## amorphous InGaZnO4, Ga atom (bonded to 4 O; to 6 O without the defect; 2.34 Å from the defect) at an O vacancy (charge +2; the missing O was bonded to 3 In and 1 Ga; nearest metals In at 2.1 Å, Ga at 2.3 Å, In at 2.5 Å, In at 3.0 Å and Ga at 3.3 Å)
r²SCAN results
remark: such values missed their lab check; a learned potential made the glass; includes a lasting rearrangement of the glass
C_Q(⁷¹Ga): -20.0 MHz
asymmetry ηQ of the quadrupole coupling tensor: 0.21

## amorphous SiO2 with 4.1 Si-CH3 per nm², etch step (*O)3Si(CH3) + HF(g) + NH3(g) → (*O)3SiF + CH4(g) + NH3(g) (HF replacing CH3, with NH3 as the proton's relay), at the Si that starts bonded to O at 1.61, O at 1.64, O at 1.66 and C at 1.84 Å, whose 1.84 Å bond breaks, 1.45 nm² cell
HSE06-D3(BJ)//r2SCAN+rVV10 with a CCSD(T) cluster correction results
remark: not checked against measurements; one patch of a glass that a learned potential made; one site of one small amorphous model
pre-reaction coadsorption energy of the two molecules (negative values indicate binding): -1.02 eV

## NH3 adsorbed on Ru(0001) precovered with 1.9 chd per nm², 1.59 nm² cell, chd: 1,3-cyclohexadiene
optB88-vdW//rev-vdW-DF2 results
remark: the same calculation in rev-vdW-DF2 missed its lab check on clean surfaces; the clean surface's cell may differ in width
change in adsorbate binding energy from the clean surface (positive = weakened, negative = strengthened): 0.23 eV